DFT results

cubic TiRh3 (Pm-3m, No. 221), gold on the rhodium site (AuRh), 1 out of 24 / r²SCAN / density of states within about 0.4 eV of the Fermi energy: 0.795 states/eV per atom
Ta5S8 (C2/m) / SCAN+rVV10 / density of states within about 0.4 eV of the Fermi energy: 0.486 states/eV per atom
hexagonal Mg3Y3CuSi2 (P-62m, No. 189), hafnium on the yttrium site (HfY), 1 out of 9 / LDA / density of states within about 0.4 eV of the Fermi energy: 0.440 states/eV per atom
monoclinic Ba3CuIn (C2/m, No. 12) / HSE06 / density of states within about 0.4 eV of the Fermi energy: 0.837 states/eV per atom
CaLa2In (P4/mmm) / HSE06 / density of states within about 0.4 eV of the Fermi energy: 0.755 states/eV per atom
tetragonal TaIr2RuSi2 (I4mm, No. 107) / HSE06 (remark: doubtful: the average over energy may be far from the value at the Fermi level itself, and can even change the other way) / density of states within about 0.4 eV of the Fermi energy: 0.171 states/eV per atom
orthorhombic Cu2InSn (Pmc21, No. 26) / PBEsol / density of states within about 0.4 eV of the Fermi energy: 0.337 states/eV per atom
monoclinic Ag3BiTe4 (C2/m, No. 12) / MS-PBEl / density of states within about 0.4 eV of the Fermi energy: 0.407 states/eV per atom
orthorhombic TaNiGe (Pnma, No. 62) / r2SCAN+rVV10 / density of states within about 0.4 eV of the Fermi energy: 0.518 states/eV per atom
orthorhombic Ti5In (Amm2, No. 38) / vdW-DF / density of states within about 0.4 eV of the Fermi energy: 1.332 states/eV per atom
TaRh2 (P63/mmc), neutral Rh vacancy (11-fold site), 36-atom cell / r2SCAN+SOC / density of states within about 0.4 eV of the Fermi energy: 0.657 states/eV per atom
trigonal SnGe14C (P3m1, No. 156), neutral germanium vacancy defect (VGe) (site 11 of 14), 48-atom host supercell / r2SCAN+SOC / density of states within about 0.4 eV of the Fermi energy: 0.160 states/eV per atom